Computed values

With r2SCAN+U, we obtain for BaCa2CoF8 (P2/m) a mean Bader basin volume (Ba) of 22.4 Å³, a mean Bader basin volume (Ca) of 11.8 Å³, a mean Bader basin volume (Co) of 10.1 Å³ and a mean Bader basin volume (F) of 14.3 Å³.